When ZnFeO2 (P-4m2) (element: Fe) is calculated with r2SCAN+U, with a core hole and no reference, the mean Fe 2p3/2 binding energy with a core hole in r2SCAN+U is 709.46 eV.